Computed values

[r²SCAN] HoMgGa [P-62m] (remark: 4f moments left out): net magnetic moment = 0.00 μB per atom
[PBE] L21 Co2CrAl: net magnetic moment = 0.75 μB per atom [measured: saturation moment per atom = 0.388 μB]
[PBE] BaAuIn2 [Cmcm]: net magnetic moment = 0.00 μB per atom
[r²SCAN] Li2CdSi [P63/mmc]: net magnetic moment = 0.00 μB per atom
[r²SCAN] BeGa3SbTe4 [P1]: net magnetic moment = 0.00 μB per atom
[optB86b-vdW] HSi2O3Cl [Cm]: net magnetic moment = 0.00 μB per atom
[HSE06] RbKLaNbO5 [P4/nmm]: net magnetic moment = 0.00 μB per atom
[r²SCAN] Li2CoO2 [P-3m1]: net magnetic moment = 0.00 μB per atom